Computed values

The (100) facet of tetragonal Sc2MoSi2 (P4/mbm) (6.7 Å film) was studied in SevenNet-0 (machine-learned potential), where its surface energy equals 1.93 J/m2.